Calculated properties

formula	space group	case	method	result
famatinite Cu3SbS4	-	(100) plane strained biaxially by +1.6%	PET-MAD-S 1.6 (machine-learned potential)	min. optical phonon freq. at Γ (imag. as negative) 74.13 1/cm
RbCdInBr6	P312	cell parameters taken from RbCdInCl6	r2SCAN	min. optical phonon freq. at Γ (imag. as negative) 30.15 1/cm; average high-frequency dielectric constant 3.319; orientationally averaged refractive index in the long-wavelength limit 1.822; Δn (n_e − n_o) -0.110
As2Se3	C2/m	ε_[010] = -1.5%, uniaxial	r2SCAN+D3(BJ)	min. optical phonon freq. at Γ (imag. as negative) 44.12 1/cm
Cd4MgSe2Te3	Imm2	-	r2SCAN	m_h* (harmonic average over directions) 0.315 mₑ